Simulation summary

With HSE06, we obtain for (CF4)(ClF) in R3m a theoretical VBM–CBM gap of 5.12 eV.
Calculations on aluminum nitride with HSE06 yield a theoretical VBM–CBM gap of 5.60 eV. Measurements on it find a band gap of 6.3 eV (direct).
With HSE06, we obtain for monoclinic AuAgS in No. 11 a theoretical VBM–CBM gap of 0.85 eV.
With DD-RSH-CAM with spin-orbit coupling, we obtain for tetragonal AgTlI2 in No. 140 a theoretical VBM–CBM gap of 2.05 eV.
Calculations on La3ScO6 in P21/c with HSE06 yield a theoretical VBM–CBM gap of 5.88 eV.
With HSE06, we obtain for rhombohedral HoI3O9 in No. 148 (remark: 4f levels left out) a theoretical VBM–CBM gap of 5.45 eV.
Calculations on triclinic PtLa6Br10 in No. 2 with HSE06 yield a theoretical VBM–CBM gap of 0.69 eV.
With G0W0 with spin-orbit coupling, we obtain for tetragonal Sr2NaSbO in No. 123 a theoretical VBM–CBM gap of 1.45 eV.